| Compound | Symmetry | Method | Modulus of rigidity (G) [GPa] | Young's modulus [GPa] |
|---|---|---|---|---|
| LaIrSiO | P4/nmm | r2SCAN | 55 | 140 |